Calculated properties

BEEF-vdW on rescaled rev-vdW-DF2 geometries run on one Ru atom filling a single Si vacancy in the top atomic layer of the Si-terminated (021) facet of ZrSi2, axes c < a < b (remark: the same calculation in rev-vdW-DF2 missed its lab check on pure metals) finished: formation energy of substitutional Ru on the Si site (referenced to the elemental solids) = 1.38 eV, solute segregation energy (zero at the corresponding site 5.6 Å deep, negative where this site is more stable) = -0.27 eV
DFT-PBEsol run on zinc-blende phase of Al0.67Sc0.33N in which calcium substitution for 6.25% of the cations is compensated by vacancies on 2.08% of the nitrogen sublattice, stress-free, Al29Sc16Ca3N47 SQS supercell, one configuration (remark: the same calculation in HSE06 missed its lab check) finished: computed bandgap energy (counting any defect levels) = 1.38 eV
DFT (LDA) run on polar orthorhombic (Pca21) ZrO2 with Ce on 6.25% of the cation sites, (111) layer under equibiaxial strain of +2%, one Zr30Ce2O64 special quasi-random cell, domain-wall-free switching through Pbcm with oxygen displaced across the cation layers (remark: the same calculation in r2SCAN+rVV10 missed its lab check; real films switch at far lower fields) finished: forward intrinsic coercive field (maximum-slope estimate from the switching path) = 15.5 MV/cm, Ec,int from the path's maximum slope, backward direction = 16.0 MV/cm
DFT-HSE06 run on oxygen vacancy (V_O) in amorphous indium gallium zinc oxide with In:Ga:Zn = 5:1:3, 168-atom model no. 4, EF = E_CBM, chemical potential from ½O2 (remark: a learned potential made the glass; not checked against measurements; corrected for the glass's own relaxation) finished: sum of the lowest formation energy and the long-range migration barrier, charge +2 = 3.32 eV
LC-ωPBE-D3(BJ)/SMD//B3LYP-D4 run on breaking of the Si-O bond in a cluster model of SiO2, Si(OH)3-OSi(OH)3, on reaction with HCl in the aqueous phase, reactants plus 3 explicit H2O, preformed etchant complex conc. 1 M, associative mechanism (remark: this method missed its lab check) finished: free energy of activation ΔG_act (25 °C, max. rise from reactants or any prior minimum) = 82.5 kJ/mol, common logarithm of the transition-state theory (TST) rate per bond per second with 1 molar pre-associated etchant at 25 °C = -1.7
DFT-r2SCAN run on rhodium aluminide [Pm-3m, No. 221], manganese on an aluminum site at an antiphase domain boundary lying on (110), 1/2[1-11] shift, after a sideways translation away from the ideal geometry (remark: not checked against measurements) finished: ΔE_seg (site adjacent to the fault plane, nearest position, negative = segregation favored) = 0.263 eV, ΔE_seg (most favorable site near the fault, negative = segregation favored) = 0.174 eV
r2SCAN+rVV10 run on Sc-doped layered hexagonal GaN (12.5% of cation sites, layers held flat), stress-free, Ga42Sc6N48 SQS supercell, one configuration finished: Bader charge of Ga (average) = 1.70 e, Bader charge of Sc (average) = 1.90 e, Bader charge of N (average) = -1.72 e
DFT-r2SCAN run on amorphous In-Ga-Zn oxide (In:Ga:Zn = 2:1:2), In atom (bonded to 5 O; to 6 O without the defect; 3.61 Å from the defect) at an O vacancy (charge +2; the missing O was bonded to 2 In and 2 Zn; nearest metals Zn at 1.8 Å, In at 2.3 Å, Zn at 2.9 Å, In at 2.9 Å and Zn at 3.2 Å) (remark: such values missed their lab check, which had only other elements; a learned potential made the glass) finished: quadrupole coupling constant C_Q of ¹¹⁵In = -233 MHz, EFG asymmetry parameter η = 0.49
DFT-r2SCAN run on a-InGaZnO4 cooled at a rate of 3 × 10¹² K/s, O atom (bonded to 1 Ga and 2 Zn; 3.32 Å from the defect) at an O vacancy (charge 0; the missing O was bonded to 2 In and 1 Ga; nearest metals Ga at 1.5 Å, In at 1.8 Å, In at 2.4 Å, Zn at 3.2 Å and Zn at 3.2 Å) (remark: such values missed their lab check; a learned potential made the glass) finished: ¹⁷O quadrupolar coupling constant C_Q = 3.67 MHz, EFG asymmetry parameter η = 0.17
HSE06 + transition-state theory with a kT/h prefactor run on near-interfacial V_O in model 2 of an amorphous SiO2/InGaZnO4 bilayer, both layers amorphous, 5.4 Å into the amorphous SiO2 from interface 1, total charge 0, reaction: Si-Si + H2S → Si-SH + H-Si (remark: one path at one site in one model; an end point may not be fully relaxed; not checked against measurements) finished: log10 kf (kf in s⁻¹, ZPE-corrected) at 125 °C = -13.7, log10 kf (kf in s⁻¹, ZPE-corrected) at 400 °C = -2.6, base-10 logarithm of the reverse rate constant (s⁻¹) including zero-point energy at 125 °C = -8.5, base-10 logarithm of the reverse rate constant (s⁻¹) including zero-point energy at 400 °C = 0.5
scalar-relativistic LDA run on neutral Sc atom interacting with a neutral Tl atom in vacuum, unrestricted formalism, lowest electronic state obtained (remark: unlike r2SCAN's) finished: net unpaired electron count at an internuclear distance of 1.6 Å = 2
optB88-vdW//rev-vdW-DF2 run on decomposition of adsorbed CCHCCHCO to adsorbed CHCCHC and adsorbed CO on the Ru(0001) surface (remark: the same calculation in rev-vdW-DF2 missed its lab check) finished: transition-state energy relative to the adsorbed reactant = 0.92 eV